Simulation summary

formula & symmetry & system & theory & remark & formation energy [eV] \\
\hline
tetragonal HfMoGa₆ & P4/mmm & neutral Ga-on-Mo antisite (Ga_Mo), 32-atom host supercell, chemical potentials taken from the elemental phases & rev-vdW-DF2 & doubtful: it includes the strain energy of another functional's geometry & 1.23 \\